Simulation summary

[transition-state theory on rev-vdW-DF2//r²SCAN+rVV10] a-Si3N4 with an areal density of 4.3 per nm² for NH2 and 4.3 per nm² for NH, reaction [C6H4N3]* + Ru(tmm)(CO)3 → [C6H4N3]Ru(tmm)(CO)2* + CO (Ru(tmm)(CO)3 = tricarbonyl(trimethylenemethane)ruthenium) at a full inhibitor layer of benzotriazole (bound by benzotriazole + NH2* → C6H4N3* + NH3; 3.4 per nm²), in-plane cell area 1.16 nm², pressure of the gas 10 Pa (remark: not checked against measurements; from a constrained structure, not a true saddle; its edge-sharing tetrahedra may be unusually reactive; one patch of a glass that a learned potential made; the final products' energy is unknown; the slab has a lower form; with estimated vibrations): log10 of the site-normalized net reaction rate in s⁻¹ at 150 °C, with competing channels neglected = -44.0, log10 of the site-normalized net reaction rate in s⁻¹ at 250 °C, with competing channels neglected = -35.6, log10 of the site-normalized net reaction rate in s⁻¹ at 350 °C, with competing channels neglected = -29.9
[r²SCAN+rVV10] coincidence interface of tetragonal WSi2(110) with Ti-terminated TiN(111), periodic interface cell with 4:9 surface cells, 0.2° between the lattices, TiN strain 1.2% × 0.4% (remark: not checked against measurements; an idealized interface): work of separation for cleavage within the WSi2, with its interfacial layer left attached = 4.88 J m⁻²
[RPBE] N1 Ti1 [Fm-3m, cubic], relaxed [100] tensile loading at a fixed hydrostatic pressure of 4 GPa, with the pressurized crystal as the stress and strain reference (remark: past the first instability in r2SCAN): true stress σ at a tensile strain of 10% = 29.7 GPa, true stress σ at a tensile strain of 12.5% = 31.3 GPa, true stress σ at a tensile strain of 15% = 31.4 GPa, true stress σ at a tensile strain of 17.5% = 30.7 GPa
[r²SCAN] missing O atom near the interface of Al2O3 with 4H-SiC(0001), 2.9 Å into amorphous Al2O3 from interface 1 (Si face, (0001), of 4H-SiC), site bonded to 3 Al (remark: one site in one model; a metastable level in HSE06; the same calculation in HSE06 missed its lab check): +1/0 CTL referenced to the 4H-SiC VBM = 0.55 eV
[r²SCAN-D4//ωB97X-D3(BJ)] the gas-phase dissociative ionization e⁻ + toluene → C7H7⁺ (SMILES Cc1[c]cccc1) + H + 2 e⁻: 0 K thermochemical limit for the reaction = 12.52 eV
[r²SCAN-D4//ωB97X-D3(BJ)] gaseous MoCp(allyl)(CO), name: (allyl)(carbonyl)(cyclopentadienyl)molybdenum (remark: not checked against measurements): vertical detachment energy (VDE) of the anion = 1.64 eV
[PBEsol ΔSCF on r²SCAN+rVV10 geometries] hydroxylated (1-102) surface of α-Al2O3 with OH coverages of 4.1 nm⁻² (terminal) and 4.1 nm⁻² (bridging), surface Al atom (bonded to 5 O, and to Cl of the adsorbate; 1.7 Å below the adsorbate-free surface's top heavy atom; one of 2 alike) beside the adsorbed product of the step O-H* + HfCl4 → O-HfCl3* + HCl, coverage 0.82 × 10¹⁴ cm⁻² (remark: its lab check passed, but had no case like this; its calibration, in a metal, may not carry over; the product may have lower forms): BE(Al 2p3/2) relative to E_vac of the surface prior to adsorption (single-line experimental calibration) = 78.82 eV
[HSE06] zinc-blende GaAs [F-43m, cubic], Ba_Ga defect, relaxed off-site Ba configuration, -1 charge state (remark: its small supercell probably lowers the symmetry; from a small supercell, whose images affect the defect strongly; rough, as an atom is too loosely held to be harmonic): Ba–As stretching force constant for the 3 nearest As atoms among the neighbors of Ba and of its initial site = 5.2 eV/Å², stretching constant k(Ba–As) for the 4th nearest As among atoms neighboring Ba or its starting site = 5.3 eV/Å²
[LDA on r²SCAN+rVV10 geometries] yttrium substituted on the zirconium site at the 180° domain wall on (100) in ferroelectric Pca2_1 ZrO2, unflipped tetragonal distortion, zero polar-layer shift across the wall, q = -1, defect at x = 0, y = 0, z = 0 of the nonpolar parent cell, areal density 1/(51 Å²) on the wall, wall migration with oxygen remaining in the same tetrahedral hole (remark: not checked against measurements; depends on the cell's width): pristine-wall migration barrier for the same area of wall = 0.186 eV
[ωB97M-V/SMD//B3LYP-D4] second transition state in the aqueous cleavage of the Si-O bond of SiF2-O in the ring SiF2O(SiH2O) (a cluster model of strained SiO2) by water, 3 further explicit waters, in pure water, associative path; at this point: H transfer: WBI of the Si–O bond to the leaving group = 0.51, IAO charge on the central Si atom = 1.97 e, IAO charge on the leaving O = -1.04 e
[CCSD(T)//ωB97X-D3(BJ)] gas-phase oxidative addition IrCp + H2 → IrH2Cp (remark: the same calculation in ωB97M-V missed its lab check on activation energies; a lower saddle may exist; strong spin-orbit coupling is left out; its basis overbinds saddles with such heavy atoms, so the barrier is probably too low): 298 K activation enthalpy for the triplet channel measured from the separated-reactant asymptote = 0.5 kJ mol⁻¹
[r²SCAN ΔSCF on r²SCAN+rVV10 geometries] bare Mo(110), C atom (in C3H9Si; bonded to 3 H and Si, and to Mo of the surface; one of 2 alike) of the adsorbed product of the step SiHMe3 → SiMe3* + H*, coverage 0.89 per nm² (remark: not checked against measurements; the product may have lower forms): core-level C 1s binding-energy shift (relative to C bonded to 3 H and Si in gaseous SiHMe3, after adding the adsorbate-free surface's work function) = -1.37 eV, initial-state part of the C 1s shift (relative to C bonded to 3 H and Si in gaseous SiHMe3, after adding the adsorbate-free surface's work function) = 1.52 eV, final-state (screening) part of the C 1s shift (relative to C bonded to 3 H and Si in gaseous SiHMe3, after adding the adsorbate-free surface's work function) = -2.89 eV
[HSE06-D3(BJ)//r²SCAN+rVV10] bare amorphous HfO2, reaction Hf(CF3COO)3* + CF3COOH(g) → Hf(CF3COO)4* + H* (on O) at a top Hf atom (originally bonded to 5 O), 1.19 nm² cell (remark: not checked against measurements; a state may be metastable; crowded by its periodic images; one patch of a glass that a learned potential made): ΔE of ligand uptake = -1.10 eV
[PBEsol with a finer k-mesh on r²SCAN+rVV10 geometries] a shorted capacitor of polar (Pca21) Hf0.5Zr0.5O2 (111) between Ru(0001) electrodes, 6 cation planes thick, ordered alloy, hcp Ru strained to fit the film, abrupt single-domain model, polarization counted from cubic fluorite, with Y in place of all the outermost cations and 1/2 O removed for each outermost cation at its top interface, polarized toward the top interface (remark: the same calculation in HSE06 missed its lab check): n-type Schottky barrier with polarisation pointing away from the interface = 1.51 eV, n-type SBH (polarization into the interface) = 1.78 eV, EF − EV at the interface that the polarisation points away from = 2.45 eV, hole Schottky barrier height with polarization pointing toward the interface = 2.18 eV
[DD-r²SCAN] diamond-cubic Ge [Fd-3m, cubic], O_i-N_Ge associate, most stable geometry for each charge state: P_min (q = 0), lowest principal value of the elastic dipole tensor Pij (P > 0 for expansion) = -11.3 eV, intermediate principal elastic dipole component, charge 0 (sign convention: positive = expansive) = -3.3 eV, elastic dipole tensor, max. principal value (q = 0, > 0 for expansion) = 7.1 eV
[ωB97X-D3(BJ)] gaseous NH2, name: amino radical: Hirshfeld charge on N = -0.22 e, Hirshfeld partial charge on each hydrogen atom = 0.11 e, Hirshfeld Nα − Nβ for the N atom = 0.91, unpaired spin population on each hydrogen from Hirshfeld analysis = 0.04